First-principles data

MoPd4 in I4/m, tetragonal, under biaxial strain of +3% in the (001) plane / SevenNet-l3i5 (machine-learned potential) / softest optical mode frequency at q = 0 (negative if unstable) 104.7 cm^-1
Sc3Br2ClI6 in Cm, monoclinic / LDA (remark: doubtful: it includes the strain energy of another functional's geometry) / ScBrI2–ScClI2 mixing energy (Cm endmembers as reference) 0.052 meV atom⁻¹
MgCd2SSe2 in P3m1 / HSE06 / computed energy gap 1.11 eV
BaTlO6I in P312, trigonal / HSE06 / computed direct gap Eg,dir 3.401 eV / Hill shear modulus 30.95 GPa / E_VRH 82.19 GPa / stiffness matrix element C11 162.3 GPa / stiffness matrix element C12 96.64 GPa / stiffness matrix element C13 44.20 GPa
PdPtSb in F-43m, cubic / rSCAN / volume 19.9 A^3/atom
MgAs2 in I4_122, tetragonal / WC (remark: doubtful: it includes the strain energy of another functional's geometry) / heat of formation -0.31 eV/atom
Be2Hg2STe3 in Pmm2 / HSE06 / volume 26.0 A^3/atom
BaPdP in P-6m2, hexagonal / r2SCAN-L / volume 24.5 A^3/atom